Simulation summary

Q: What does r2SCAN+U give for Li8Mn3Si4O15 (space group Cm)?
A: The gain of the lowest order found, collinear or not, over the try's own is 20.1 meV per magnetic atom, the gain of a non-collinear order with the crystal held is 17.6 meV per magnetic atom, the angle between the nearest spins that lie on no one line is 119 °, the gain of a non-collinear order over the lowest collinear one is 20.1 meV per magnetic atom, the gain of a non-coplanar order over the lowest flat or collinear one is 0.0 meV per magnetic atom and the lead of the lowest order, collinear or not, over parallel spins is 202 meV per magnetic atom.

Q: What does DFT-r2SCAN give for YScZrO5 (space group P31m)?
A: The net moment is 0.00 μB per atom.

Q: What does DFT-r2SCAN give for the (1 1 2) facet of TiFe4Si3 (space group P4/mmm) (NM calculation)?
A: The work function is 4.73 eV.

Q: What does DFT-r2SCAN give for BeNiCr2O5 (space group Pbam)?
A: The density is 4.94 g/cm³.